With GW (G0W0@r2SCAN), we obtain for wurtzite-derived Mg2SbN3 (start: r²SCAN) a calculated electronic band gap of 3.08 eV.

With HSE06, we obtain for Sm2Sn2O7 [Fd-3m] (remark: 4f levels left out) a calculated electronic band gap of 4.51 eV.

With HSE06, we obtain for arsenopyrite-type FeAsTe a calculated electronic band gap of 1.54 eV.

Calculations on Sr3Sn2O7 [Cmcm] with r2SCAN+rVV10 yield a calculated electronic band gap of 3.21 eV.

Calculations on Gd2PdSb4 [P-4m2] with r2SCAN yield a calculated electronic band gap of 0.00 eV.

With HSE06, we obtain for CdGaSbTe [R3m] a calculated electronic band gap of 0.59 eV.

Calculations on WTe8Se7O32 [P1] with HSE06 yield a calculated electronic band gap of 3.70 eV.

Calculations on Pr17Dy6SbO36 [P1] with GW (G0W0@r2SCAN) (remark: 4f levels left out) yield a calculated electronic band gap of 4.97 eV.